DFT results

With PBE, we obtain for diamond cubic Si a theoretical largest eigenvalue gap in the neighborhood of the Fermi level of 0.616 eV and a theoretical energy separation between the highest filled and lowest empty states of 0.616 eV. As measured, Si (Fd-3m) has a band gap of 1.1 eV (bulk). Calculations on the point defect Hg_Al in AlLaSrO4 (I4mm) (substitution level 1/5) with r²SCAN yield an a-axis lattice constant of 3.817 Å, a cell length c of 12.77 Å, a mean dopant–neighbour distance over the 6 closest atoms of 2.193 Å and a relative variation of the volume per atom of 4.896 %. With SevenNet-l3i5 (machine-learned potential), we obtain for marcasite FeTe2 (Pnnm) a formation energy of -0.22 eV atom⁻¹. Measurements on it find a formation enthalpy of -17.2 kcal/mol (298 K). With PET-MAD-S 1.6 (machine-learned potential), we obtain for ordered Cs0.75Rb0.25F (Pm-3m) a transverse sound velocity v_t of the polycrystalline aggregate of 1.639 km/s and a θ_D from elastic constants of 183.5 K.